I-42m V3S(110)/Pm-3m potassium magnesium hydride (110); r2SCAN+rVV10; shortest interatomic distance across the interface 1.73 angstrom; interface dipole 0.74 eV
I41/amd YSi2(001) on P63/mmc WSe2(0001); r2SCAN+rVV10 (remark: this method failed a lab check: work of separation); W_sep 0.34 J/m^2
F-43m BAs(110) on Fm-3m CaS(100); r2SCAN+rVV10 with HSE06 band edges; VBO (BAs − CaS) 1.13 eV; CBO (BAs − CaS) -0.51 eV
a-La0.6Y0.4O1.5 in contact with 4H-SiC; DFT-r2SCAN (remark: a learned potential made the glass); density of the insulating layer 5.684 g/cm^3; insulator ε_∞ 4.064
P63/mmc ZrNi3(10-10)/P63/mmc gallium selenide (0001); r2SCAN+rVV10 (remark: this method failed a lab check: work of separation); W_sep 0.92 J/m^2
R-3m NaTlO2(10-11) on P63mc AlN(10-10); r2SCAN+rVV10 with HSE06 band edges; VBO (NaTlO2 − AlN) -0.27 eV; CBO (NaTlO2 − AlN) -4.09 eV
In0.375Ga0.625As/InAs0.625P0.375 on InP(001); HSE06 + SOC; CBO (InAs0.625P0.375 − In0.375Ga0.625As) 0.003 eV; VBO (In0.375Ga0.625As − InAs0.625P0.375) 0.093 eV; calculated energy gap of In0.375Ga0.625As 0.602 eV; calculated energy gap of InAs0.625P0.375 0.697 eV
scandium monogermanide/gallium nitride (10-10) stack; r2SCAN with HSE06 band edges (remark: this method failed its lab check); n-SBH 0.69 eV; p-SBH 2.46 eV